Calculated properties

Calculations on Ta₂VCo₂Ni (C2/m) with r2SCAN yield a ⟨dNN⟩ (Ni site, 6-fold coordination) of 2.410 Å.